DFT (PBEsol) predicts that a substitutional Sn impurity at the In site (SnIn) in Ag₃BiIn₂O₆ (C2/m) (1 out of 6) has a substitution energy of 0.83 eV.
SCAN gives Mo substituting for W in Ta3WN4 (P-6m2) (1 in 4) (remark: doubtful: it includes the strain energy of another functional's geometry) a substitution energy of -0.65 eV.
MACE-MPA-0 (machine-learned potential) gives a substitutional Sb impurity at the Zn site (SbZn) in GaInO₄Zn (R3m) (1 out of 4) a substitution energy of 2.10 eV.
MACE-MPA-0 (machine-learned potential) predicts that a substitutional In impurity at the Mg site (InMg) (next to 3 S and 1 Se) in Mg₂SSe (R3m) (1 out of 14) has a substitution energy of 2.17 eV.
SevenNet-0 (machine-learned potential) predicts that a substitutional P impurity at the N site (PN) in delta-HfN (1 out of 16) has a substitution energy of 2.81 eV.
DFT (PBEsol) gives a substitutional B impurity at the C site (BC) in CSZr₂ MAX phase (P6₃/mmc) (1 out of 8) a substitution energy of 0.62 eV.
DFT (PBEsol) gives a substitutional Ge impurity at the As site (GeAs) in ilmenite-type AsLiO₃ (1 out of 8) (remark: doubtful: it includes the strain energy of another functional's geometry) a substitution energy of 0.45 eV.
DFT (PBE) gives a substitutional Pb impurity at the In site (PbIn) in Al₂GaInP₄ (Pm) (1 out of 4) (remark: doubtful) a substitution energy of 1.62 eV.
revTPSS gives a substitutional Al impurity at the Hg site (AlHg) in HgIn₂Se₄ (I-4) (1 out of 5) (remark: doubtful: it includes the strain energy of another functional's geometry) a substitution energy of -0.85 eV.
r2SCAN meta-GGA predicts that a substitutional P impurity at the S site (PS) in B1 PbS (1 out of 16) has a substitution energy of 1.75 eV.
DFT (PBEsol) predicts that a substitutional Nb impurity at the Sn site (NbSn) in O₄SiSn (P-42₁m) (1 out of 4) has a substitution energy of -2.39 eV.
PET-OMat-S (machine-learned potential) predicts that a substitutional Al impurity at the Si site (AlSi) (site 2 of 4) in C₅Si₄Ti (R3m) (1 out of 16) has a substitution energy of 1.45 eV.